When the band of the symmetric Si-O stretch of O bonded to two Si (mixed with the symmetric Si-O stretch of O bonded to C and Si; skeletal bend at Si bonded to four O; one mode per cell) at the reacting site after the step O-H* + Si(nPr)(OMe)3 → O-Si(OMe)3* + C3H8 on hydroxylated α-cristobalite SiO2(101) (single silanols, 4.9 OH/nm²) (1.6 nm² cell) is calculated with PBEsol (remark: not checked against measurements; the product may have lower forms; rough, from few k-points), the IR band intensity per simulation cell (sum over both field directions parallel to the surface) is 17 km/mol.